DFT results

At the ωB97M-V//r²SCAN+rVV10 level, the etch reaction LaF3(s) + 2 CH3CN(g) → LaF3(CH3CN)2(g) of bulk LaF3 crystal (P-3c1) (remark: only r2SCAN+rVV10 has a lab check's verdict) shows an overall reaction energy per atom removed of 3.12 eV.
According to r²SCAN, an O atom (bonded to 1 Ga and 2 Zn; to 1 In, 1 Ga and 2 Zn without the defect; 2.75 Å from the defect) at an O vacancy (charge +2; the missing O was bonded to 1 In and 2 Zn; nearest metals Zn at 2.0 Å, Zn at 2.4 Å, In at 2.7 Å, Ga at 3.1 Å and Ga at 3.5 Å) in amorphous In-Ga-Zn-O (In:Ga:Zn = 1:1:2) (remark: such values missed their lab check; a learned potential made the glass) has a quadrupole coupling C_Q of ¹⁷O of 3.17 MHz and a field-gradient asymmetry η of 0.69.
According to HSE06 on r²SCAN geometries, an O atom (bonded to 1 Ga and 2 Zn; 3.05 Å from the defect) at an O vacancy holding one H (charge -1; as H on metal; the missing O was bonded to 1 Ga and 2 Zn; nearest metals Zn at 1.4 Å, Ga at 1.6 Å, Zn at 2.3 Å, Zn at 3.2 Å and Zn at 3.3 Å) in non-crystalline Ga-Zn oxide of metal composition Ga:Zn = 1:2 (remark: such values missed their lab check; a learned potential made the glass; metals trap two of the electrons, and in HSE06 such forms are almost never as stable as charge +1) has a quadrupole coupling C_Q of ¹⁷O of 5.03 MHz.
At the PBEsol on HSE06 geometries level, Zr incorporated on the Mg sublattice (Zr_Mg) in MgO (charge +1, spin 1/2, about D4h symmetry, nucleus: Mg with 6 O at 2.07 to 2.14 Å, 3.02 Å from the atom with the most spin, mean of 4 alike) shows a quadrupole coupling eQVzz/h of ²⁵Mg of 1.11 MHz and a net spin on the atom (in its Voronoi cell) of 0.011 electrons.